Task: estimate the r2SCAN result for Lu2TeO6 [P2/c].
Answer: ΔE_f -2.73 eV per atom

Q: What does r2SCAN give for Zr2RhCu [Fm-3m]?
A: The ΔE_f is -0.45 eV per atom.